DFT results

[LDA on r2SCAN+rVV10 geometries] N dopant on the O site at the 180° (010) domain wall in orthorhombic Pca2_1 HfO₂, with the tetragonal pattern kept and the polar layers in register, at -1% biaxial strain across the polar axis, charge -1, defect at (0.25, 0.25, 0.25) of the non-polar parent's cell, 4-fold O site, one defect per 53 Å² of wall, wall moving with oxygen staying in its cation tetrahedron (remark: not checked against measurements; uncorrected for its images' field, which can attract the wall; may be far too low, as this method favours a form midway through the step): barrier for the wall to step through the defect (easier direction) = 0.162 eV, barrier for the wall to step through the defect (harder direction) = 0.399 eV
[r2SCAN on r2SCAN+rVV10 geometries] Ce in place of Zn at the 180° domain wall on (21-30) in wurtzite ZnO, an IDB* with a kink every 2½ cells, whose step moves those kinks, charge +2, one defect per 89 Å² of wall (remark: not checked against measurements; one structure has almost no gap; uncorrected for its images' field, which can attract the wall): barrier for the wall to step through the defect (easier direction) = 0.066 eV, barrier for the wall to step through the defect (harder direction) = 0.068 eV, highest overall climb for the wall to pass the defect (easier direction) = 0.734 eV, highest overall climb for the wall to pass the defect (harder direction) = 0.746 eV
[r2SCAN+rVV10] Ba in place of Al at the 180° domain wall on (11-20) in wurtzite AlN, the armchair inversion boundary, charge -1, one defect per 107 Å² of wall, wall moving held flat (remark: not checked against measurements; uncorrected for its images' field, which can attract the wall): barrier for the wall to step through the defect (easier direction) = 2.115 eV, barrier for the wall to step through the defect (harder direction) = 2.116 eV, highest overall climb for the wall to pass the defect (easier direction) = 2.525 eV, highest overall climb for the wall to pass the defect (harder direction) = 2.525 eV